Calculated properties

| formula | symmetry | system | theory | remark | result |
|---|---|---|---|---|---|
| t-HfO$_{2}$ (101) surface | - | 14.6 Å film | DFT-HSE06 | - | mean NN distance 2.065 Å; film thickness measured between the outermost atomic centers 13.35 Å; shortest interatomic distance 2.038 Å |
| CaOBr | - | free-standing 2D crystal | HISS | - | CBM depth below vacuum 3.11 eV |
| SnAg$_{3}$ (100) surface | #139 | 4.2 Å film | DFT-PBEsol | doubtful: the k-mesh, or the interpolation on it, may be too coarse | work function 4.32 eV |
| Nb$_{2}$AlLuO$_{8}$ | #1 | tantalum incorporated on the niobium sublattice (6-fold site), 1 in 6 | DFT-HSE06 | - | substitution energy E$_{sub}$ -0.63 eV |
| CrLiP$_{2}$O$_{7}$ | #4 | - | DFT-PBEsol | - | highest spin moment of any atom 2.494 μ_B |
| fluorite-type CoSi2 | Fm-3m | Cd substituting for Si, 25% Cd | WC | - | mean density of states in a window of roughly ±0.4 eV centred on E$_{F}$ 0.591 states/eV per atom |
| Pd$_{4}$Si | #43 | germanium incorporated on the silicon sublattice, 12.5% Ge | DFT-r2SCAN | doubtful: the cells may differ in a second way, such as a distortion that only some of them made, so their differences needn't come from the stated change | mean density of states in a window of roughly ±0.4 eV centred on E$_{F}$ 0.433 states/eV per atom |
| Na$_{5}$HClF$_{3}$ | #8 | - | HSE06+BSE | - | E$_{b}$ (lowest direct exciton) 1.560 eV; first bright exciton energy E$_{X}$ 4.631 eV; 589 nm refractive index with excitonic contributions included 1.627 |
| PtS | #84 | copper incorporated on the platinum sublattice (site 2 of 3), 1 in 16 | DFT-PBEsol | - | theoretical highest occupied to lowest unoccupied eigenvalue gap 0.000 eV |
| Ir$_{5}$W$_{4}$Ta (110) surface | #123 | 7.8 Å film | DFT-PBEsol | - | mean density of states in a window of roughly ±0.2 eV centred on E$_{F}$ 0.963 states/eV per atom |
| Al$_{4}$Cu$_{2}$Fe (10$\bar{1}$1) surface | #166 | 10.5 Å film | rMS-RPBEl | - | work function 3.91 eV |
| MnTaB$_{4}$ | #191 | copper incorporated on the manganese sublattice, 1 in 8 | DFT (LDA) | - | mean density of states in a window of roughly ±0.4 eV centred on E$_{F}$ 0.314 states/eV per atom; spin polarization P close to the Fermi level -5.87 %; cell spin magnetic moment 3.414 μ_B; highest spin moment of any atom 1.881 μ_B |
| AuV$_{2}$S$_{4}$ (110) surface | #44 | 6.1 Å film | r²SCAN+SOC | doubtful: it includes the strain energy of another functional's geometry | surface energy 0.97 J m⁻² |
| Hf3Si2 | P4/mbm | Bi substituting for Si, 1 in 12 | DFT (LDA) | doubtful: it includes the strain energy of another functional's geometry | substitution energy E$_{sub}$ 2.73 eV |
| Au$_{3}$SrSi$_{2}$ | #12 | - | DFT-HSE06 | doubtful: it includes the strain energy of another functional's geometry | formation energy from the elements -0.37 eV atom⁻¹ |
| Co4AgAl5 | P4/mmm | (110) surface, 6.0 Å film | SG4 | - | work function 4.72 eV |
| PdRuLa$_{2}$ | #225 | neutral ruthenium on the lanthanum site, 32-atom cell, from the pure elements | DFT-PBEsol | doubtful | ΔE$_{f}$ 2.39 eV |
| ScPd2Pb | Fm-3m | - | DFT (LDA) | doubtful: it includes the strain energy of another functional's geometry | formation energy from the elements -0.69 eV atom⁻¹ |
| Ti$_{3}$PbO$_{7}$ | #11 | vanadium incorporated on the titanium sublattice (site 3 of 3), 1 in 12 | DFT-HSE06 | doubtful: differences from other cells or methods may come from unequal k-meshes, smearings or other settings | highest spin moment of any atom 0.790 μ_B |
| VK$_{3}$O$_{4}$ (100) surface | #121 | 8.3 Å film | DFT-HSE06 | - | mean NN distance 2.059 Å; film thickness measured between the outermost atomic centers 7.651 Å; shortest interatomic distance 1.693 Å |
| ordered Mg$_{0.5}$Zn$_{0.5}$Se$_{0.5}$Te$_{0.5}$ | #160 | arsenic incorporated on the selenium sublattice, 1 in 7 | DFT-PBEsol | - | substitution energy E$_{sub}$ 2.52 eV |
| Al$_{6}$Au$_{2}$Pd | #12 | neutral gold vacancy defect, 45-atom cell | DFT-PBEsol | - | mean density of states in a window of roughly ±0.4 eV centred on E$_{F}$ 0.333 states/eV per atom |
| ReW$_{2}$S$_{3}$Se$_{3}$ | #8 | - | MS-B86bl | doubtful: it includes the strain energy of another functional's geometry | formation energy from the elements -0.38 eV atom⁻¹ |
| PtSnS$_{3}$Se | #12 | aluminum incorporated on the platinum sublattice, 1 in 8 | DFT-HSE06 | - | theoretical widest DOS gap near the Fermi level E$_{F}$ 1.553 eV; theoretical highest occupied to lowest unoccupied eigenvalue gap 0.000 eV |